AlHf4N3 (P63/mmc), neutral vacancy on the N sublattice (VN) / r2SCAN / change of the net moment by a vacancy: 0.00 μB
CsYCdSe3 (Cmcm), neutral Se vacancy / r²SCAN+rVV10 / change of the net moment by a vacancy: 0.00 μB
Rb2SiS3 (C2/m), neutral vacancy on the Si sublattice (VSi) / r²SCAN+rVV10 / change of the net moment by a vacancy: 0.00 μB
HgCdTeS (Pna21), neutral vacancy on the Cd sublattice (VCd) / r²SCAN+rVV10 / change of the net moment by a vacancy: 0.00 μB
michenerite (BiPdTe), neutral vacancy on the Bi sublattice (VBi) / r2SCAN / change of the net moment by a vacancy: 0.00 μB
BaCo2(AsO4)2 (R-3), neutral O vacancy / r²SCAN+U / change of the net moment by a vacancy: 0.00 μB
Ti3ON (R3c), neutral N vacancy / r2SCAN / change of the net moment by a vacancy: 0.00 μB
Ba3Ag2S4 (C2/c), neutral S vacancy / r2SCAN / change of the net moment by a vacancy: 0.00 μB
BaSbTe3 (P212121), neutral vacancy on the Te sublattice (VTe) / r²SCAN+rVV10 / change of the net moment by a vacancy: 0.00 μB
CaScPt2 (P4/mmm), neutral vacancy on the Sc sublattice (VSc) / r2SCAN / change of the net moment by a vacancy: 0.00 μB
CuSiO3 (Pmma), neutral vacancy on the O sublattice (VO) / r2SCAN / change of the net moment by a vacancy: 0.00 μB
HgTl2Te (R-3m), neutral vacancy on the Hg sublattice (VHg) / r²SCAN+rVV10 / change of the net moment by a vacancy: 0.00 μB
cubic Zn3N2, neutral vacancy on the Zn sublattice (VZn) / r2SCAN / change of the net moment by a vacancy: 0.00 μB
LaAgSi2 (Cmcm), neutral La vacancy / PBEsol / change of the net moment by a vacancy: 0.00 μB
Sc2SeS2 (Immm), neutral vacancy on the S sublattice (VS) / r2SCAN / change of the net moment by a vacancy: 0.69 μB
LiScB2O5 (P-1), neutral vacancy on the O sublattice (VO) / HSE06 / change of the net moment by a vacancy: 0.00 μB
ScTiN (Pnma), neutral vacancy on the N sublattice (VN) / r2SCAN / change of the net moment by a vacancy: 0.14 μB
MgMnTe2 (R3m), neutral vacancy on the Te sublattice (VTe) / r²SCAN+rVV10 / change of the net moment by a vacancy: 0.00 μB
RbEr2Cu3Se5 (Cmcm), neutral vacancy on the Cu sublattice (VCu) / r2SCAN (remark: 4f moments left out) / change of the net moment by a vacancy: 0.00 μB
La2MgIrO6 (P21/c), neutral O vacancy / PBEsol / change of the net moment by a vacancy: 0.12 μB
Rb2NiAs2 (Cmcm), neutral vacancy on the Ni sublattice (VNi) / r²SCANh / change of the net moment by a vacancy: 0.00 μB
Cs2HgF (C2/m), neutral vacancy on the F sublattice (VF) / r²SCAN+rVV10 / change of the net moment by a vacancy: 0.00 μB
HgCd2Te3 (Cc), neutral vacancy on the Te sublattice (VTe) / r²SCAN+rVV10 / change of the net moment by a vacancy: 0.00 μB
Cu4Au5 (I4/mmm), neutral vacancy on the Cu sublattice (VCu) / r2SCAN / change of the net moment by a vacancy: 0.00 μB